First-principles data

triclinic Rh₃Ga₅ (#2), Cd substituting for Ga (site 3 of 5), 1 in 20 by r²SCAN+SOC (remark: doubtful: it includes the strain energy of another functional's geometry) -> substitution energy E_sub 1.1 eV
rhombohedral NbWS₄ (#160), As substituting for S (site 3 of 8), 1 in 24 by rVV10 (remark: doubtful: it relaxed to a cell whose proportions differ from the given one's by over 8%) -> substitution energy E_sub 2.3 eV
tetragonal Mg₂Rh₃In (#123), Al substituting for In, 1 in 4 by PBEsol -> substitution energy E_sub -1.1 eV
tetragonal Sc₄RuAg (#123), Pt substituting for Ru, 1 in 4 by r²SCAN+SOC -> substitution energy E_sub -1.0 eV
rhombohedral ordered In₀.₈Al₀.₂N (#160), O substituting for N (site 5 of 5), 1 in 15 by WC (remark: doubtful: it includes the strain energy of another functional's geometry) -> substitution energy E_sub -2.0 eV
hexagonal KLiS (#194), Bi substituting for S, 1 in 8 by r2SCAN -> substitution energy E_sub 3.9 eV
6H-Ba₄Ta₂O₉ (#176), Hf substituting for Ba (site 2 of 3), 1 in 8 by MACE-MPA-0 (machine-learned potential) -> substitution energy E_sub -1.0 eV
delta-Al3Ni2 (P-3m1), As substituting for Ni, 1 in 18 by r2SCAN -> substitution energy E_sub 2.3 eV
In4Sb3Se (I-42m), W substituting for Sb (site 2 of 2), 1 in 12 by r2SCAN -> substitution energy E_sub 4.9 eV
A15 V₃Co, As substituting for Co, 1 in 8 by BEEF-vdW -> substitution energy E_sub -0.6 eV
triclinic Cu₂C₃S₃ (#2), Ge substituting for C (site 3 of 3), 1 in 12 by r²SCAN+rVV10 (remark: doubtful: it includes the strain energy of another functional's geometry) -> substitution energy E_sub 2.3 eV
ScSbSe₃, Pb substituting for Sb in a sheet, 1 in 4 by LDA (remark: doubtful: it includes the strain energy of another functional's geometry) -> substitution energy E_sub 0.0 eV
hexagonal Pd₂InSb (#187), Si substituting for Sb, 1 in 8 by LDA (remark: doubtful: it includes the strain energy of another functional's geometry) -> substitution energy E_sub 0.3 eV
tetragonal ordered Mg₀.₆Hg₀.₄Se (#119), Sb substituting for Se (next to 4 Hg), 1 in 25 by MACE-MPA-0 (machine-learned potential) -> substitution energy E_sub 1.0 eV
trigonal GaB₂P₃ (#156), Mg substituting for Ga (site 1 of 2), 1 in 8 by PBEsol -> substitution energy E_sub -0.1 eV
trigonal SrAl₂Ge₂O₈ (#147), S substituting for O (2-fold site), 1 in 24 by MS-B86bl (remark: doubtful: it includes the strain energy of another functional's geometry) -> substitution energy E_sub 3.7 eV